DFT results

According to r2SCAN, a (02-3) slab of gadolinium gallium aluminum oxide (Gd8Ga7AlO24) (P-1) has a surface energy of 1.42 J/m2.

According to r2SCAN, a (112) slab of SmCuAl3 intermetallic (I4mm) has a surface energy of 1.38 J/m2.

According to r2SCAN, a (10-1) slab of thulium molybdenum oxide (TmMoO4) (P-1) (remark: perhaps lowered by a distortion) has a surface energy of 1.58 J/m2.

According to r2SCAN+rVV10, a (112) slab of mercury beryllium selenide (HgBeSe2) (P-4m2) has a surface energy of 0.39 J/m2.

At the r2SCAN+rVV10 level, the PbPo2 (103) surface (I4/mcm) shows a surface energy of 0.40 J/m2.

At the r2SCAN level, a (211) slab of scandium hafnium oxide (ScHf3O) (Pm-3m) shows a surface energy of 1.76 J/m2.

At the r2SCAN+rVV10 level, the Ag2Ga2SeS3 (110) surface (C2) shows a surface energy of 0.57 J/m2.

At the r2SCAN level, the (110) surface of Nb3Al2 (P4/mbm) shows a surface energy of 2.56 J/m2.